Calculated properties

According to PBE, a trigonal Re₂Cr(0001) slab (P3̄m1) (film 6.6 angstroms in thickness) (remark: doubtful) has a work function φ of 4.97 eV.
According to WC, a boron substitutional on carbon in Nb₂CAs MAX phase (doped with 12.5% boron) has a DOS within ~0.4 eV of EF of 0.339 states/eV per atom.
According to LAK, a platinum substitutional on silver in tetragonal HfAgGa₂ (P4/mmm) (doped with 25% platinum) has a DOS within ~0.4 eV of EF of 0.367 states/eV per atom.
At the PBE level, a thortveitite-type cadmium pyrovanadate(110) slab (film 5.5 angstroms in thickness) shows a CBM depth below vacuum of 4.72 eV.